Computed values

rock-salt CdS (space group Fm-3m), +2.4% biaxial strain in the (111) plane; SCAN+rVV10; energy relative to the unstrained structure 8.600 meV per atom; mean biaxial stress (tension positive) 3.243 GPa
Mn3TiV6Zr2 (space group Immm, #71), -0.5% uniaxial strain along [001]; PBEsol; calculated VBM–CBM gap 0.00 eV
Cu2P4Pb3Zn2 (space group P-3m1, #164); AM05; calculated VBM–CBM gap 0.00 eV
ZrPt2Ga (space group P42/mmc); r2SCAN; formation energy from the elements -0.83 eV/atom
Mo2V3W6 (space group C2/m, #12); HSE06; mean atomic volume 15.0 Å^3/atom
cubic stannic oxide (space group Pa-3, #205); r2SCAN; harmonic mean of the directional hole effective masses 2.192 mₑ
Ag4Al3Cu5 (space group P3m1, #156); HSE06; calculated VBM–CBM gap 0.00 eV
AsCd2Cs4Mg2Sb3 (space group Fmm2, #42), at 1.5 GPa; MS-B86bl; harmonic mean of the directional hole effective masses 0.400 mₑ
AsBi2Zr3 (space group Cmcm, #63); M11-L; density of states within about 0.4 eV of the Fermi energy 0.498 states/eV per atom
CGe2Si (space group R-3m, #166), at 1.5 GPa; r²SCAN+rVV10; mean atomic volume 17.6 Å^3/atom
CRu6Sc2 (space group Fm-3m, #225); PET-MAD-S 1.6 (machine-learned potential); wavenumber of the lowest-lying optical phonon at the Brillouin zone centre (negative if imaginary) 77.45 cm^-1
OZr3 (space group P6322, #182), +0.5% biaxial strain in the (0001) plane; TASK; density of states within about 0.2 eV of the Fermi energy 0.541 states/eV per atom
Br4HgLi2 (space group I-4, #82); HSE06; ρ 4.206 g/cc; average nearest-neighbor distance ⟨d_NN⟩ 2.554 Å
Tl2Ag2SeS (space group Ima2); HSE06; calculated VBM–CBM gap 1.07 eV
H6Mg2Ru (space group Fm-3m, #225); PBEsol; mean atomic volume 7.9 Å^3/atom
MgHg2Be2Te5 (space group Imm2); HSE06; mean atomic volume 29.4 Å^3/atom